Simulation summary

Crystal; System; Method; Remark; Result
InN (hexagonal, P63mc) with 6.25% Ge occupancy on the In site (2.0×10²¹ cm⁻³); neutral dopants in a periodic supercell, undoped r2SCAN lattice parameters, without SOC; LAK on r²SCAN geometries; the same calculation in HSE06 missed its lab check; "band-filling shift of the absorption edge for as many electrons in the rigid bands of the dopant-free host 2.276 eV; electron effective mass from the plasma frequency (undoped host, rigid bands, same n) 0.556 m_0; unscreened plasma energy Ep for an equal density of conduction electrons in the frozen band structure of the undoped crystal 2.23 eV"
the gas-phase protolysis Ta(CH3O)2(OH)3 + H2O → Ta(CH3O)(OH)4 + CH3OH; -; PW6B95-D3(BJ)//ωB97X-D3(BJ); the same calculation in ωB97M-V missed its lab check on transition metals' reaction enthalpies; enthalpy of reaction at 298 K 15.7 kJ/mol
4H-SiC (P63mc) with O on 1.56% of the Si sites (7.6×10²⁰ cm⁻³); periodic array of neutral dopants, site beside 4 C (hexagonal), at the undoped r2SCAN lattice, site symmetry m; r²SCAN; "not checked against measurements; another form is close in energy, and other methods may prefer it"; "average distance from O to its nearest neighbors 2.005 Å; shortest O nearest-neighbor distance 1.550 Å; maximum nearest-neighbour distance of O 2.459 Å; O off-center displacement 0.47 Å; total magnetic moment per dopant 2 μB; mean NN distance dNN of the replaced atom (undoped host) 1.888 Å"
Mg_i in amorphous NbN; atom relaxed after insertion at the largest voids, unweighted mean over sites; RPBE on r²SCAN geometries; "not checked against measurements; a learned potential made the glass; an estimate, as the glass settled further at some sites; the glass settled further at some sites"; formation energy in the Mg-rich limit (bulk Mg reference) 0.28 eV